ordered Y2NBr1.5Cl1.5 (space group Cm) by LDA → ΔH_mix relative to Y2NCl3 (C2/m) and Y2NBr3 (C2/m) 0.299 meV atom⁻¹